DFT results

Formula & Symmetry & System & Functional & Remark & Result \\
\hline
epsilon-NiIn & P6/mmm & at the r2SCAN equilibrium geometry & HSE06 + Boltzmann transport with a constant mean free path & the same calculation in r2SCAN missed its lab check; so anisotropic that a polycrystal's value can lie far from the mean & apparent carrier density from the size of the mean Hall coefficient at 295 K 1.47 ×10²² cm⁻³; Hall mobility at 295 K per nm of mean free path 3.14 cm²/(V s) \\
gas-phase dissociation Ru(C2Me2)(CO)4 → Ru(CO)4 + MeC≡CMe & - & C2Me2: 2-butyne & PBE0-D3(BJ)//ωB97X-D3(BJ) & not checked against measurements & bond dissociation energy at 0 K 1.11 eV \\